First-principles data

* ZrThO$_4$ (C2/c, monoclinic): HSE06 calculated least direct gap 6.16 eV, calculated band gap with spin-orbit coupling 5.95 eV
* NbAlPb$_2$O$_6$ (Fm$\bar{3}$m, cubic): HSE06 calculated band gap 3.61 eV
* WK$_3$O$_5$ (Pnma, orthorhombic): r2SCAN+U energy of formation -2.02 eV per atom
* TlDy4In3Se8 (R-3m): r2SCAN+rVV10 density 6.79 g/cm³, energy above competing phases 28 meV/atom
* Pd$_2$CuTe$_2$ (111) surface (C2, monoclinic): r²SCAN surface energy 0.32 J/m²
* In$_3$Y$_7$O$_2$ (Cmmm, orthorhombic): r²SCAN bulk modulus 76 GPa
* UVO$_{11}$AsSe (P$\bar{1}$, triclinic): r²SCAN electronic permittivity by r2SCAN 3.38
* Ac$_3$Ge$_2$C$_{12}$ (P$\bar{3}$m1, trigonal): r2SCAN+rVV10 net moment 0.00 μB per atom
* Ir$_2$ZnS$_4$ (101) surface (Pnma, orthorhombic): r²SCAN ionization potential 4.97 eV
* Fe2LuP2 (I4/mmm): r²SCAN shear modulus 131 GPa, Young's modulus 316 GPa
* GaAgSi$_3$H$_2$Cl$_3$ (P$\bar{1}$, triclinic): r²SCAN volume 21.0 Å³ per atom
* Zr$_9$O$_2$N$_4$ (01$\bar{1}$4) surface (P$\bar{3}$c1, trigonal): r²SCAN surface energy 2.12 J/m²